We ran HSE06 on Pb substituting for In (site 1 of 2) in YSc2In3Se6 [C2/m] (1 in 9) and found that its computed electronic gap between occupied and empty levels is 0.179 eV, its total spin magnetic moment of the cell is 1 Bohr magnetons and its largest atomic spin magnetic moment is 0.298 Bohr magnetons.
We ran vdW-DF3-opt1 on MgRhNiIn [F-43m] and found that its DOS within ~0.2 eV of EF is 0.561 states/eV per atom and its mean Fermi speed is 4.537 10⁵ m/s.
We ran LDA on Ag₅Cu [Amm2, no. 38] and found that its computed electronic band gap is 0.00 eV.
When VFe₂Pd₂Pt₄ [Cm, no. 8] is calculated with MACE-MPA-0 (machine-learned potential), the bulk modulus B0 is 209 GPa.
We ran PBEsol on a neutral Pd antisite on the In site (Pd_{In}) (4-fold site) in Ba₂Pd₄ZnIn₃ [C222, no. 21] (30-site supercell, all Δμ = 0 relative to the elemental phases) and found that its formation energy E_f is 0.59 eV.
When Pt₂AgGa₂(100) [P4/mbm, no. 127] (11.1-Å-thick slab) is calculated with r2SCAN, the average nearest-neighbor distance ⟨dNN⟩ is 2.594 Å, the slab thickness between the outermost nuclei is 9.747 Å and the minimum atomic pair distance r_min is 2.513 Å.
When SnCSi8 [Cm] is calculated with GFN1-xTB (tight binding), the volume is 20.0 A^3/atom.
When Sn substituting for Bi in KP2BiSe6 [P21] (1 in 4) is calculated with PBEsol (remark: doubtful: the moment doesn't fit the electron count, so bands are partly filled on this k-mesh), the total spin magnetic moment of the cell is 0.867 Bohr magnetons and the largest atomic spin magnetic moment is 0.104 Bohr magnetons.
When ordered Sn₀.₅Ge₀.₅S₂ [I4̄, no. 82] is calculated with LDA (remark: doubtful: it relaxed to a cell whose proportions differ from the given one's by over 8%), the formation energy is -0.39 eV per atom.
We ran r2SCAN on Nb₃Se₄(0001) [P6₃/m, no. 176] (6.9-Å-thick slab) and found that its DOS within ~0.2 eV of EF is 0.581 states/eV per atom.
When In replacing Hg (In_{Hg}) in Ba₂Hg [I4/mmm, no. 139] (sublattice concentration 1/9) is calculated with PBEsol, the substitutional energy is 0.19 eV.
When L12 FePd₃(311) (3.5-Å-thick slab) is calculated with HSE06, the computed electronic band gap is 0.00 eV. Experimentally, bulk FePd3 (Pm-3m) has a band gap of 0 eV (a metal, no gap).
We ran MS0 on MgTaRuCo [F4̄3m, no. 216] and found that its DOS within ~0.4 eV of EF is 0.256 states/eV per atom.
When Ca₄H₃F₅ [Pm, no. 6] is calculated with PBEsol (remark: doubtful), the reciprocal of the direction-averaged inverse hole effective mass is 2.676 m0.
We ran r2SCAN-L on ordered Hf₀.₂Ti₀.₈Se₁.₆Te₀.₄ [P3̄m1, no. 164] and found that its DOS within ~0.4 eV of EF is 0.409 states/eV per atom.
We ran rev-vdW-DF2 on ordered In₀.₂₅Ga₀.₇₅Te₀.₇₅Se₀.₂₅ [Cm, no. 8] and found that its volume is 30.6 A^3/atom.
We ran PBEsol on IrRhNi₂Al₄(112̄0) [R3̄m, no. 166] (10.4-Å-thick slab) and found that its E_vac − EF is 4.93 eV.
We ran optB88-vdW on the neutral Ga self-interstitial (Gaᵢ) in SrAuZn₂Ga [I4mm, no. 107] (cell size N_atoms = 25) and found that its DOS within ~0.4 eV of EF is 0.378 states/eV per atom.
We ran AM05 on Bi2SnO5 [Cmc21] and found that its electron effective mass m* is 0.81 m0.
When a neutral Li vacancy (V_{Li}) (site 1 of 3) in Li₅NbO₅ [C2/c, no. 15] (cell size N_atoms = 44) is calculated with r2SCAN, the mean radial shift ⟨Δr⟩ of the defect's first neighbours (negative if inward) is 0.078 Å and the maximum host-atom displacement is 0.217 Å.
We ran HSEsol on the (110) surface of Y4TaN5 [I4] (21.1 Å film) and found that its E_vac − EF is 2.61 eV.
When MgZn₂SSe₂ [Cm, no. 8] is calculated with LDA, the computed widest band gap in the vicinity of the Fermi level is 1.593 eV and the computed electronic gap between occupied and empty levels is 1.593 eV.
We ran HSE06 on a neutral Pb vacancy (V_{Pb}) (site 2 of 2) in Pb₄GeTe₅ [C2/m, no. 12] (30-site supercell, all Δμ = 0 relative to the elemental phases) (remark: doubtful: it includes the strain energy of another functional's geometry) and found that its formation energy E_f is 2.07 eV.
When Si replacing Se (Si_{Se}) (next to 2 Cu and 2 Ge) in orthorhombic copper germanium selenide (sublattice concentration 1/15) is calculated with HSE06, the DOS within ~0.4 eV of EF is 0.150 states/eV per atom.
When MgMo₄Ir₅(110) [P4/mmm, no. 123] (3.9-Å-thick slab) is calculated with r2SCAN, the average nearest-neighbor distance ⟨dNN⟩ is 2.559 Å, the slab thickness between the outermost nuclei is 2.445 Å and the minimum atomic pair distance r_min is 2.521 Å.
We ran r2SCAN on C replacing N (C_{N}) in filled β-Mn-type Mo₃Ni₂N (sublattice concentration 1/4) (remark: doubtful: the average over energy may be far from the value at the Fermi level itself, and can even change the other way) and found that its DOS within ~0.4 eV of EF is 0.664 states/eV per atom.
We ran r2SCAN+D3(BJ) on ordered ZrS₀.₅Se₁.₅ [Pmn2₁, no. 31] and found that its volume is 25.2 A^3/atom.
When the (100) surface of SrCa2Zn2 [Cmmm] (4.4 Å film) is calculated with HSE06, the computed electronic band gap is 0.00 eV.
When the (100) surface of Li2InSbSe4 [I-4m2] (5.6 Å film) is calculated with PBEsol, the γ_surf is 0.18 J m⁻².
When As replacing Sb (As_{Sb}) in Sc₄C₂SbP [P6̄m2, no. 187] (sublattice concentration 1/4) is calculated with PBEsol, the DOS within ~0.4 eV of EF is 0.262 states/eV per atom.
We ran SCAN on a neutral S vacancy (V_{S}) in aphthitalite (K₁.₅Na₀.₅SO₄) (28-site supercell, all Δμ = 0 relative to the elemental phases) (remark: doubtful: it includes the strain energy of another functional's geometry) and found that its formation energy E_f is 13.73 eV.
When Li₃Nb₂VCo₃Al₃ [Cc, no. 9] is calculated with r2SCAN, the bulk modulus B0 is 137 GPa.